DFT results

lanthanum osmium oxide (La$_3$Os$_2$O$_{10}$) (space group C2/m, #12) was studied in GGA-PBE, where its magnetic moment equals 0.0 μB per atom.
Be5Ga4B6S20 (space group I-4) was studied in HSEsol, where its calculated least direct gap equals 3.57 eV, its density equals 3.07 g/cm³ and its energy above competing phases equals 9 meV/atom.
RhIrZn$_2$ intermetallic (space group R$\bar{3}$m, #166) was studied in r²SCAN, where its magnetic moment equals 0.0 μB per atom.
Pb(OH)$_2$ (space group Fdd2, #43) was studied in PBEsol, harmonic, where its lowest optical phonon at Γ (negative if imaginary) by PBEsol equals 53 cm⁻¹, its highest phonon at Γ without the LO shift by PBEsol equals 3224 cm⁻¹, its lowest phonon among the waves that double the cell (negative if imaginary) by PBEsol equals 21 cm⁻¹, its top of the phonon spectrum by PBEsol equals 3245 cm⁻¹, its mean phonon frequency by PBEsol equals 773 cm⁻¹ and its ratio of the lowest phonon gap's upper edge to its lower (1 if there is no gap) by PBEsol equals 1.28.
Within r2SCAN+U, lithium iron palladium fluoride (Li$_3$Fe$_2$PdF$_{12}$) (space group P2$_1$/c, #14) is found to have a largest altermagnetic splitting of 0.14 eV, a mean altermagnetic splitting of 0.026 eV and a lead of the best altermagnetic order over the best other of -0.1 meV per magnetic atom.
bismuth gallium oxide (BiGaO$_3$) (space group R$\bar{3}$, #148) was studied in r²SCAN, where its magnetic moment equals 0.0 μB per atom.
MnI$_2$·4H$_2$O (space group P4/m, #83) was studied in r2SCAN+rVV10, where its largest atomic moment equals 4.19 μB, its magnetisation equals 0.00 T and its lead of parallel spins over the best other order equals -35 meV per magnetic atom.
lanthanum platinum silicide (La$_2$PtSi$_3$) (space group Pmma, #51) was studied in r²SCAN, where its density equals 7.00 g/cm³, its energy above competing phases equals 8 meV/atom, its cohesive energy equals 5.69 eV/atom and its states at Fermi level equals 0.44 per eV per atom.
NaTiCl5 (space group P1) (no spin) was studied in r2SCAN+U, where its volume equals 31 Å³ per atom.
Within r²SCAN, YRuO3 (space group Pnma) is found to have a formation energy of -2.4 eV per atom.
Within r²SCAN, barium silver tin sulfide (BaAg$_2$SnS$_4$) (space group I222, #23) is found to have a formation energy of -0.9 eV per atom.
Within PBEsol+DMFT at 600 K, paramagnetic, Sr2TiVO6 (space group Fm-3m) (double counting: following, kelvin: 600) is found to have a paramagnet's gap by DMFT of 0.3 eV, a paramagnet's largest lasting local moment along one axis by DMFT of 0.9 μB and a largest instantaneous local moment along one axis by DMFT of 1.55 μB.